## Co3Ni2 intermetallic (space group P4/mmm)
vdW-DF-cx results
D(E) averaged from about 0.2 eV below to about 0.2 eV above EF: 1.135 states/eV per atom
spin polarization around the Fermi energy: -73.29 %
highest spin magnetic moment among all atomic sites: 1.662 μB

## BaRhSO6 (space group P312), +1.5% shear strain between [0001] and [11-20]
DFT (r2SCAN) results
highest spin magnetic moment among all atomic sites: 0.560 μB
E(ε) − E(0): -2.466 meV per atom
stress in shear: 0.319 GPa

## calcium europium aluminum germanide CaEu2Al6Ge6 (space group P-31m), -3% biaxial strain in the (0001) plane
MACE-MPA-0 (machine-learned potential) results
volume per atom: 21.6 Å^3/atom

## C12H24N2S2 (space group P-1), at 4.5 GPa
DFT (LDA) results
mh* (harmonic average over directions): 4.989 m_0